Calculated properties

Q: What does optB86b-vdW on r2SCAN geometries give for Mo migration by the vacancy mechanism in PtAl2 (Fm-3m) (on Al's site, paired with a vacancy of Al, rich limits set by the pure elements or spontaneous vacancies, ignoring other compounds) (remark: the same calculation in r2SCAN missed its lab check; diffusion in real samples may be far faster)?
A: The Q with thermal equilibrium vacancies (Pt-rich limit) is 2.38 eV and the Q with thermal equilibrium vacancies (Al-rich limit) is 3.70 eV.

Task: estimate the PBEsol on r2SCAN geometries result for Mn diffusing by the vacancy mechanism in MoP (molybdenum phosphide) (P-6m2) (substitutional on the Mo site, paired with a Mo vacancy, chemical potentials limited by the elemental phases or spontaneous vacancy formation, competing compounds neglected) (remark: the same calculation in r2SCAN missed its lab check; diffusion in real samples may be far faster).
Answer: Q with thermal equilibrium vacancies (Mo-rich limit) 6.27 eV and Q with thermal equilibrium vacancies (P-rich limit) 4.75 eV

Task: estimate the PBEsol on r2SCAN geometries result for Sb diffusing by the vacancy mechanism in ZrC (zirconium carbide) (Fm-3m) (substitutional on the Zr site, paired with a Zr vacancy, chemical potentials limited by the elemental phases or spontaneous vacancy formation, competing compounds neglected) (remark: the same calculation in r2SCAN missed its lab check; a lower path may be missing; diffusion in real samples may be far faster).
Answer: Q with thermal equilibrium vacancies (Zr-rich limit) 10.12 eV and Q with thermal equilibrium vacancies (C-rich limit) 9.15 eV

Q: What does optB86b-vdW on r2SCAN geometries give for Bi diffusing by the vacancy mechanism in ZrSi<sub>2</sub> (zirconium disilicide) (Cmcm) (Si-site substitution with a V_Si partner, c < a < b setting, rich conditions bounded by elemental references or zero vacancy formation energy, other phases neglected) (remark: the same calculation in r2SCAN missed its lab check; diffusion in real samples may be far faster)?
A: The Q with thermal equilibrium vacancies (Zr-rich limit) is 0.54 eV and the Q with thermal equilibrium vacancies (Si-rich limit) is 1.54 eV.

Task: estimate the r2SCAN meta-GGA result for Ni diffusing by the vacancy mechanism in TiSi<sub>2</sub> (titanium disilicide) (Cmcm) (Si-site substitution plus Si vacancy, a < c < b cell convention, element-rich limits at the elemental phases or spontaneous vacancy onset, ignoring other compounds) (remark: this method missed its lab check; diffusion in real samples may be far faster).
Answer: Q with thermal equilibrium vacancies (Ti-rich limit) 1.65 eV and Q with thermal equilibrium vacancies (Si-rich limit) 2.36 eV

Q: What does optB86b-vdW on r2SCAN geometries give for Fe diffusing by the vacancy mechanism in ZrN (zirconium nitride) (Fm-3m) (substitutional on the N site, paired with a N vacancy, chemical potentials limited by the elemental phases or spontaneous vacancy formation, competing compounds neglected) (remark: the same calculation in r2SCAN missed its lab check; diffusion in real samples may be far faster)?
A: The Q with thermal equilibrium vacancies (Zr-rich limit) is 2.74 eV and the Q with thermal equilibrium vacancies (N-rich limit) is 5.56 eV.

Q: What does r2SCAN meta-GGA give for W migration by the vacancy mechanism in Au (Fm-3m) (on Au's site, paired with a vacancy of Au) (remark: this method missed its lab check on differences between solutes)?
A: The E<sub>a</sub> for diffusion, equilibrium c<sub>v</sub> is 1.83 eV and the activation energy of diffusion at a fixed vacancy concentration is 1.40 eV.

Task: estimate the PBEsol on r2SCAN geometries result for Sn migration by the vacancy mechanism in Ni2Si (Pnma) (on Ni's site, paired with a vacancy of Ni, axes b < a < c, rich limits set by the pure elements or spontaneous vacancies, ignoring other compounds) (remark: the same calculation in r2SCAN missed its lab check; an upper bound; diffusion in real samples may be far faster).
Answer: Q with thermal equilibrium vacancies (Ni-rich limit) 2.26 eV and Q with thermal equilibrium vacancies (Si-rich limit) 1.33 eV

Q: What does r2SCAN meta-GGA give for Cd diffusing by the vacancy mechanism in V<sub>2</sub>AlC (vanadium aluminum carbide) (P6<sub>3</sub>/mmc) (Al-site substitutional–vacancy pair, vacancy also on the Al site) (remark: this method missed its lab check; diffusion in real samples may be far faster)?
A: The diffusion activation energy at the equilibrium vacancy concentration, bulk Al reference is 3.79 eV.

Q: What does PBEsol on r2SCAN geometries give for V migration by the vacancy mechanism in Ta2AlC (P63/mmc) (on Al's site, paired with a vacancy of Al) (remark: the same calculation in r2SCAN missed its lab check; diffusion in real samples may be far faster)?
A: The diffusion activation energy at the equilibrium vacancy concentration, bulk Al reference is 4.18 eV.

Task: estimate the PBEsol on r2SCAN geometries result for Rh diffusing by the vacancy mechanism in MoSi<sub>2</sub> (molybdenum disilicide) (I4/mmm) (from Rh_Si plus V_Si, ground-state pair has Rh moved to the Mo sublattice, rich-limit chemical potentials from the elements or vanishing vacancy formation energy, competing compounds neglected) (remark: the same calculation in r2SCAN missed its lab check; may not be converged with the cell's size; an upper bound; diffusion in real samples may be far faster).
Answer: Q with thermal equilibrium vacancies (Mo-rich limit) 2.10 eV and Q with thermal equilibrium vacancies (Si-rich limit) 3.00 eV

Task: estimate the optB86b-vdW on r2SCAN geometries result for Au diffusing by the vacancy mechanism in RuSi (ruthenium monosilicide) (Pm-3m) (substitutional on the Ru site, paired with a Ru vacancy, chemical potentials limited by the elemental phases or spontaneous vacancy formation, competing compounds neglected) (remark: the same calculation in r2SCAN missed its lab check; may not be converged with the cell's size; an upper bound; diffusion in real samples may be far faster).
Answer: Q with thermal equilibrium vacancies (Ru-rich limit) 4.52 eV and Q with thermal equilibrium vacancies (Si-rich limit) 3.92 eV

Task: estimate the r2SCAN meta-GGA result for Sn migration by the vacancy mechanism in NbN (P-6m2) (on Nb's site, paired with a vacancy of Nb, rich limits set by the pure elements or spontaneous vacancies, ignoring other compounds) (remark: this method missed its lab check; diffusion in real samples may be far faster).
Answer: Q with thermal equilibrium vacancies (Nb-rich limit) 6.56 eV and Q with thermal equilibrium vacancies (N-rich limit) 3.90 eV

Q: What does optB86b-vdW on r2SCAN geometries give for Ru migration by the vacancy mechanism in TiSi (Pnma) (on Ti's site, paired with a vacancy of Ti, axes b < c < a, rich limits set by the pure elements or spontaneous vacancies, ignoring other compounds) (remark: the same calculation in r2SCAN missed its lab check; diffusion in real samples may be far faster)?
A: The Q with thermal equilibrium vacancies (Ti-rich limit) is 5.99 eV and the Q with thermal equilibrium vacancies (Si-rich limit) is 4.44 eV.

Q: What does RPBE on r2SCAN geometries give for Ir diffusing by the vacancy mechanism in AlSc (Pm-3m) (substitutional on the Al site, paired with an Al vacancy, chemical potentials limited by the elemental phases or spontaneous vacancy formation, competing compounds neglected) (remark: the same calculation in r2SCAN missed its lab check; the whole cell distorts, so it may depend on the cell's size; an upper bound; diffusion in real samples may be far faster)?
A: The Q with thermal equilibrium vacancies (Sc-rich limit) is 2.62 eV and the Q with thermal equilibrium vacancies (Al-rich limit) is 3.49 eV.

Task: estimate the RPBE on r2SCAN geometries result for Rh diffusing by the vacancy mechanism in Nb (niobium) (Im-3m) (Nb-site substitutional–vacancy pair, vacancy also on the Nb site) (remark: the same calculation in r2SCAN missed its lab check on differences between solutes).
Answer: E<sub>a</sub> for diffusion, equilibrium c<sub>v</sub> 3.84 eV and activation energy of diffusion at a fixed vacancy concentration 1.23 eV